Calculated properties

Crystal; Symmetry; System; Theory; Remark; Result
AsS2; C2/m; -; HSE06+D3; -; calculated VBM–CBM gap 1.52 eV
Al3Au7; C2/m; -; r²SCAN; -; atomic volume 17.3 Å³/atom
Ag2S3SeSnSr; P1; -; vdW-DF-cx; -; calculated VBM–CBM gap 0.18 eV
Pd2PtW; I4/mmm; -; SCAN; doubtful: it includes the strain energy of another functional's geometry; formation energy per atom -0.13 eV/atom
BaSm2Se3; P-3m1; -; PBEsol+SOC; -; magnetic moment per atom 1.95 μB/atom
LaPdIn2Si; I4mm; -; r²SCAN; -; "density 7.418 g/cc; mean nearest-neighbour distance 2.657 angstrom; cell parameter a 4.439 angstrom; cell parameter along the c axis 11.43 angstrom; mean bond length between the In site and its 4 nearest neighbours 2.797 angstrom"
ordered AlAs0.5Sb0.5; Aem2; keeping the Ga2AsSb lattice; PBE0; -; calculated min. direct gap 2.339 eV
LaOS2Sc; P4/nmm; -; vdW-DF2; -; formation energy per atom -2.78 eV/atom
NiO3Ti; R3; -; vdW-DF2; doubtful: it includes the strain energy of another functional's geometry; energy measured from that of the R32 ordering with an unlike-pair fraction of 88% 8.747 meV/atom
La2Ni3Pd4; Fmmm; keeping the La2Pt3Pd4 lattice; HSE; -; calculated VBM–CBM gap 0.00 eV
Ba2BiI; R-3m; -; SCAN+rVV10; -; atomic volume 45.9 Å³/atom
C5H9NSe3S; P1; -; rVV10; -; formation energy per atom 0.02 eV/atom